Calculated properties

formula & symmetry & method & bulk modulus [GPa] \\
\hline
LiRuF6 & #148 & r2SCAN & 19 \\
Sc4GeTe4 & #12 & r2SCAN+rVV10 & 51 \\
Tl2SnTe5 & I4/mcm & r2SCAN+rVV10 & 27 \\
Ca6Mg2O & #225 & r2SCAN & 30 \\
NaIn2Ga & #62 & r2SCAN+rVV10 & 39 \\
Fe2SnS4 & #62 & r2SCAN & 66 \\
CaZn2F6 & #12 & r2SCAN & 68 \\
Y5GeS4 & #87 & r2SCAN & 90 \\
Y2B3 & #63 & r2SCAN & 90 \\
C15 LaNi2 & #227 & r2SCAN & 110 \\
Tl2Cu2ZrTe4 & #21 & r2SCAN+rVV10 & 33 \\
MgGa2Te4 & I-4 & r2SCAN+rVV10 & 32 \\
cerium(IV) molybdate & #164 & r2SCAN+D4 & 32 \\
BaLu2O4 & Cmcm & r2SCAN & 133 \\
YAgCr2O8 & #119 & r2SCAN & 98 \\
CsSnSe3 & #2 & r2SCAN+rVV10 & 17 \\